Simulation summary

Calculations on an O atom (bonded to 2 In and 2 Ga; 3.08 Å from the defect) at interstitial H (charge +1; as a hydroxyl; nearest metals Zn at 2.2 Å, In at 2.6 Å, Ga at 2.7 Å, In at 2.8 Å and Ga at 2.9 Å) in amorphous InGaZnO4 with HSE06 on r2SCAN geometries (remark: such values missed their lab check; a learned potential made the glass) yield a ¹⁷O quadrupolar coupling constant C_Q of -2.73 MHz.